DFT results

With rev-vdW-DF2//r2SCAN+rVV10, we obtain for the reaction AlEt3 → AlEt2* + Et* (AlEt3 = triethylaluminium) on bare Mo(110) surface (cell footprint 1.12 nm²) (remark: not checked against measurements) a reaction energy (from the separated reactants to the adsorbed products) of -2.73 eV.
With binary-encounter-Bethe (BEB) theory on Hartree-Fock orbitals with an ωB97M-V threshold, we obtain for gaseous SiCpF3 (name: (cyclopentadienyl)trifluorosilane) (remark: not checked against measurements) a total electron-impact ionization cross section at 10 eV of 0.184 Å², a total electron-impact ionization cross section at 12 eV of 0.626 Å², a total electron-impact ionization cross section at 15 eV of 1.48 Å², a total electron-impact ionization cross section at 20 eV of 3.69 Å², a total electron-impact ionization cross section at 30 eV of 8.35 Å² and a total electron-impact ionization cross section at 50 eV of 12.9 Å².
With ωB97M-V//ωB97X-D3(BJ), we obtain for the gas-phase dissociation Hhfac⁺ → hfac + H⁺ (parent molecule: hexafluoroacetylacetone (enol), hfac: the neutral radical of the hexafluoroacetylacetonato ligand) (remark: not checked against measurements) a dissociation energy at 0 K of 7.45 eV.
With GGA-PBEsol, we obtain for Si on the Ti site in rock-salt TiC in Fm-3m (remark: not checked against measurements) a change in formation energy at a hydrostatic volume change of -1.5% of -70 meV, a change in formation energy at a hydrostatic volume change of +1.5% of 66 meV, a change in formation energy at -2% biaxial strain in the (001) plane of -182 meV, a change in formation energy at +2% biaxial strain in the (001) plane of 95 meV, a change in formation energy at -1% strain under uniaxial stress along [100] of -35 meV and a change in formation energy at +1% strain under uniaxial stress along [100] of 23 meV.
Calculations on the gas-phase dissociative ionization e⁻ + MoF3Cl3 → MoF3Cl2⁺ + Cl + 2 e⁻ with B2GP-PLYP-D3(BJ)//ωB97X-D3(BJ) (remark: not checked against measurements) yield a thermochemical threshold energy at 0 K of 11.19 eV.
With r2SCAN with semicore states, we obtain for an In atom (bonded to 6 O at 2.15 to 2.36 Å) in amorphous In-Ga-Zn-O (In:Ga:Zn = 2:2:1) (pristine structure from quench run 7) (remark: such values missed their lab check, which had only other elements; a learned potential made the glass) a quadrupole coupling C_Q of ¹¹⁵In of 107 MHz.
Calculations on an O atom (bonded to 1 In, 1 Ga and 1 Zn; 2.93 Å from the defect) at interstitial H (charge -1; as H on metal; nearest metals Zn at 1.8 Å, In at 1.9 Å, Zn at 2.9 Å, Ga at 3.0 Å and Zn at 3.2 Å) in amorphous In-Ga-Zn-O (In:Ga:Zn = 1:1:2) with r²SCAN (remark: such values missed their lab check; a learned potential made the glass; usually not the lowest form at this charge) yield a quadrupole coupling C_Q of ¹⁷O of 5.20 MHz and a field-gradient asymmetry η of 0.29.
Calculations on the reaction [C5HF6O2]* + Hf(NMe2)4 → NMe2* + [C5HF6O2]Hf(NMe2)3* (Hf(NMe2)4 = tetrakis(dimethylamido)hafnium) at a full inhibitor layer of hexafluoroacetylacetone (enol) (bound by Hhfac + OH* → C5HO2F6* + H2O; 2.5 per nm²) on a-HfO2 slab with 6.7 surface OH per nm² (10 Pa gas pressure, 1.19 nm² cell) with transition-state theory on r2SCAN+rVV10 (remark: not checked against measurements; from a constrained structure, not a true saddle; one patch of a glass that a learned potential made; with estimated vibrations) yield a log10 of the prefactor of the reaction from the adsorbed state in s⁻¹ (250 °C) of 8.7 and a log10 of the rate constant of the reaction from the adsorbed state in s⁻¹ (250 °C) of -22.8.
Calculations on the gas-phase ligand exchange Al(CH3CH(CH3)O)(CH3)2 + SiH3N(CH3)2 → Al(N(CH3)2)(CH3)2 + SiH3OCH(CH3)2 with collision-limit rate theory on ωB97M-V//ωB97X-D3(BJ) (remark: not checked against measurements; no saddle was found, and the real rate may be far lower) yield a log10 of an upper bound on the rate constant in cm³ molecule⁻¹ s⁻¹ (100 °C, high-pressure limit) of -11.1, a log10 of an upper bound on the rate constant in cm³ molecule⁻¹ s⁻¹ (200 °C, high-pressure limit) of -10.9, a log10 of an upper bound on the rate constant in cm³ molecule⁻¹ s⁻¹ (300 °C, high-pressure limit) of -10.7 and a log10 of an upper bound on the rate constant in cm³ molecule⁻¹ s⁻¹ (400 °C, high-pressure limit) of -10.6.
With HSE, we obtain for an interstitial N2 molecule in amorphous In2O3 (at a site beside a void where it rests at charge 0 as an N2 molecule, with N bonded to no metal, and N bonded to no metal, Fermi level at the conduction band minimum, against N2 gas) (remark: a learned potential made the glass; not checked against measurements; without dispersion; one site in one model) a formation energy (charge 0) of 1.11 eV.
Calculations on the gas-phase dissociation Sn(tBu)(NMe2)⁻ → Sn(NMe2) + tBu⁻ with ωB97M-V//ωB97X-D3(BJ) (remark: not checked against measurements) yield a dissociation energy at 0 K of 2.69 eV.
With HSE, we obtain for a Li–vacancy defect pair (Li(i)–Va(Si)) in diamond cubic Si in Fd-3m (charge +1, spin 1, about Cs symmetry, nucleus: Si with 4 Si at 2.36 to 2.37 Å, 3.68 Å from the atom with the most spin, mean of 2 alike) (remark: the isotropic part lacks core polarization) an isotropic ²⁹Si hyperfine coupling a of -11.5 MHz and an axial ²⁹Si hyperfine coupling b (A∥ = a + 2b) of -2.61 MHz.
Calculations on a C atom (bonded to 1 C at 1.25 Å and 2 Si at 1.89 to 1.92 Å; bonded to the added C; 3.3 Å into the 4H-SiC from the interface at the Si face (0001) of 4H-SiC) at interstitial C (charge +2; 4.2 Å into the 4H-SiC from the interface at the Si face (0001) of 4H-SiC) in a stack of SiO2/4H-SiC (polar faces) with HSE (remark: one small model of the interface) yield an intrinsic-atomic-orbital (IAO) charge of C (ground state) of -0.31 e.
With r2SCAN+rVV10, we obtain for a C atom (in C2H6AlO3; bonded to 3 H and Al) of the adsorbed product of the step O-AlMe2* + O3 → O-AlMe(CH2-OOOH)* (earlier: AlMe3 monomer binds at O-H and loses Me as CH4) on α-cristobalite SiO2(101) with 4.9 single silanols per nm² (coverage 0.61 per nm²) (remark: the product may have lower forms) a bond length C-H of 1.10 Å, a bond length C-Al of 1.96 Å and a height above the adsorbate-free surface's top heavy atom of 1.6 Å.
With transition-state theory with Eckart tunneling on ωB97M-V//ωB97X-D3(BJ), we obtain for the gas-phase addition VOCl3 + SiH4 → V(SiH3)(OH)Cl3 (remark: not checked against measurements; may be far slower at low pressure) a log10 of the rate constant in cm³ molecule⁻¹ s⁻¹ (100 °C, high-pressure limit) of -36.6, a log10 of the rate constant in cm³ molecule⁻¹ s⁻¹ (200 °C, high-pressure limit) of -31.8, a log10 of the rate constant in cm³ molecule⁻¹ s⁻¹ (300 °C, high-pressure limit) of -28.6 and a log10 of the rate constant in cm³ molecule⁻¹ s⁻¹ (400 °C, high-pressure limit) of -26.3.
With rev-vdW-DF2, we obtain for surface decomposition of CH2CHC* to CHCHC* + H* on the Si termination of TaSi2(10-12) a C-H distance in the transition state (breaking bond) of 1.58 Å, a magnitude of the transition state's imaginary frequency (rigid slab) of 991 cm-1, a net Bader charge on the adsorbate in the transition state of -2.54 e and a zero-point correction to the forward barrier of -0.12 eV.
With B2GP-PLYP-D3(BJ)//ωB97X-D3(BJ), we obtain for the gas-phase dissociative electron attachment e⁻ + SiMe2F2 → SiMe2F⁻ + F (remark: not checked against measurements) a thermochemical threshold energy at 0 K of 5.90 eV.
Calculations on substitutional Sb at a lattice site 4.5 Å below the stepped Rh(211) surface with RPBE on rescaled rev-vdW-DF2 geometries (remark: the same calculation in rev-vdW-DF2 missed its lab check on pure metals) yield a substitution energy (Sb taken from gaseous SbH3 minus 3/2 H2, Rh returned to solid Rh) of -1.20 eV.
With LAK on r2SCAN geometries, we obtain for an In atom (bonded to 5 O; 3.65 Å from the defect) at an O vacancy holding one H (charge -1; as H on metal; the missing O was bonded to 3 In; nearest metals In at 2.1 Å, In at 2.1 Å, In at 3.1 Å, In at 3.6 Å and Ga at 3.7 Å) in amorphous In-Ga-Zn-O (In:Ga:Zn = 10:1:1) (remark: such values missed their lab check, which had only other elements; a learned potential made the glass; it may ionize in a larger cell; metals trap two of the electrons, and in HSE06 such forms are almost never as stable as charge +1; includes a lasting rearrangement of the glass) a quadrupole coupling C_Q of ¹¹⁵In of -251 MHz.
Calculations on a surface Ru atom (bonded to H and 9 Ru, and to Si of the adsorbate; 0.1 Å above the adsorbate-free surface's top heavy atom) beside reacted SiH(NMe2)3 (split into C6H18N3Si (on Ru) and H (on Ru)) on bare Ru(0001) (coverage 0.99 per nm²) with r2SCAN ΔSCF on r2SCAN+rVV10 geometries (remark: its lab check passed, but had no case like this; other products may be lower) yield a core-level Ru 3d5/2 binding energy (from the Fermi level, calibrated to one measured line) of 279.67 eV, a core-level Ru 3d5/2 binding-energy shift (relative to the substrate's own line) of -0.33 eV, an initial-state part of the Ru 3d5/2 shift (relative to the substrate's own line) of -0.38 eV and a final-state (screening) part of the Ru 3d5/2 shift (relative to the substrate's own line) of 0.05 eV.
Calculations on w-Al0.67Sc0.33N:Y with Y at 8.33% of cation sites ((0001) thin film under +2% biaxial strain, one quasirandom Al28Sc16Y4N48 supercell, monodomain state) with r²SCAN (remark: not checked against measurements) yield a piezoelectric constant e33 of 3.20 C/m², a piezoelectric constant e31 of -0.70 C/m², a piezoelectric constant e15 of -0.13 C/m² and a piezoelectric constant e31,f of a clamped film of -3.26 C/m².
Calculations on lone Li atom on a substrate-free pristine InSe single layer with RPBE on r2SCAN+rVV10 geometries (remark: not checked against measurements) yield a barrier to pass through the sheet from where it lands of 1.14 eV.
With r2SCAN+rVV10 on rev-vdW-DF2 geometries, we obtain for an ordered monolayer of the phosphonic acid C11H26NO3P (R-PO(OH)2 → RPO3H* + ½ H2, R = 11-aminoundecyl) on pristine Cu(111) (5.21 molecules/nm², 2 per cell) (remark: this kind of calculation missed its lab check; such changes were mostly too negative) a change in work function on coating of -1.00 eV.
Calculations on a vacancy–B defect pair (Va(Si)–B(Si)) in 4H-SiC in P63mc (minimum-energy geometry along the jump path) with r²SCAN (remark: a rival form or path lies close; the pair may not be bound; the supercell may bias an open shell's anisotropy; not checked against measurements) yield a lowest principal value of the elastic dipole (positive if it expands the crystal) (charge -2, Fermi level at the valence band top) of -9.6 eV, a middle principal value of the elastic dipole (positive if it expands the crystal) (charge -2, Fermi level at the valence band top) of -4.8 eV and a highest principal value of the elastic dipole (positive if it expands the crystal) (charge -2, Fermi level at the valence band top) of -0.2 eV.
Calculations on the reaction cyclo[CCCHCHCHCH]* + O* → cyclo[CCCCHCHCH]* + OH* on Ir(211) with optB88-vdW//rev-vdW-DF2 (remark: the same calculation in rev-vdW-DF2 missed its lab check; the barrier may be too low, as DFT didn't follow the whole path) yield an activation barrier from the separately adsorbed reactants of 1.82 eV.
With r²SCAN, we obtain for a suspended (010)-oriented film, 1.17 nm in thickness, of NiSi in Pnma (thickness: 7 atomic layers, adsorbate: N (ordered, top side only), coverage: 3.5 atoms/nm²) a relaxed interlayer spacing (layers 1 and 2 from the top) of 1.629 Å, a relaxed interlayer spacing (layers 2 and 3 from the top) of 1.664 Å and a relaxed interlayer spacing (layers 3 and 4 from the top) of 1.661 Å.
With rev-vdW-DF2, we obtain for surface decomposition of Al(CH3)I* to Al(CH3)* + I* on the Al termination of Al3Ta(110) (remark: this method puts whole depositions too far uphill) a reaction energy (each species adsorbed separately) of 0.34 eV.
With r²SCAN, we obtain for ZnO in P63mc (wurtzite, uniaxial tension along [2-1-10], all other stress components relaxed) a transverse strain (perpendicular to the load and to [0001], at 1% tensile strain) of -0.5 %, a transverse strain (perpendicular to the load and to [0001], at 2.5% tensile strain) of -1.2 %, a transverse strain (perpendicular to the load and to [0001], at 5% tensile strain) of -2.5 %, a transverse strain (perpendicular to the load and to [0001], at 7.5% tensile strain) of -3.8 %, a transverse strain (perpendicular to the load and to [0001], at 10% tensile strain) of -5.1 % and a transverse strain (perpendicular to the load and to [0001], at 12.5% tensile strain) of -6.6 %.
With LAK, we obtain for Heusler Cu2ZrAl in Fm-3m (remark: not checked against measurements) a ballistic conductance per area (across the (001) plane) of 0.558 ×10¹⁵ S/m², a ballistic conductance per area (across the (110) plane) of 0.598 ×10¹⁵ S/m², a ballistic conductance per area (across the (111) plane) of 0.636 ×10¹⁵ S/m² and a ballistic conductance per area (mean over all planes) of 0.603 ×10¹⁵ S/m².
With HSE06 ΔSCF on r2SCAN+rVV10 geometries, we obtain for a surface Al atom (bonded to 3 N, and to Cl of the adsorbate; 0.1 Å above the adsorbate-free surface's top heavy atom) beside reacted SiMe3Cl (split into C3H9Si (on Al and N) and Cl (on Al)) on bare, unpassivated (10-10) AlN (surface coverage 1.08 nm⁻²) (remark: its lab check passed, but had no case like this; its calibration, in a metal, may not carry over; other products may be lower) a core-level Al 2p3/2 binding energy (from the vacuum level of the adsorbate-free surface, calibrated to one measured line) of 78.49 eV.
Calculations on the etch step *TiCl3 + HCl(g) → *TiCl3-Cl + H (on 1 O) (HCl splitting its H-Cl bond; once the site has reacted with 3 HCl) on pristine anatase TiO2(101) (simulation cell with a 1.16 nm² cross-section parallel to the surface) with RPBE//r2SCAN+rVV10 (remark: not checked against measurements) yield an adsorption energy before reaction (negative if bound) of -0.05 eV.
Calculations on a Ga atom (bonded to 4 O; 2.96 Å from the defect) at an O vacancy (charge +2; the missing O was bonded to 2 Ga; nearest metals Ga at 2.4 Å, Ga at 2.7 Å, Ga at 3.0 Å, Ga at 3.3 Å and Ga at 3.5 Å) in non-crystalline Ga2O3 with HSE06 on r2SCAN geometries (remark: such values missed their lab check; a learned potential made the glass) yield a quadrupole coupling C_Q of ⁷¹Ga of -23.8 MHz.